Simulation summary

Sc2S2Se (Immm), (100) surface, 14.9 Å film by HSE12s → valence band maximum below the vacuum level 5.63 eV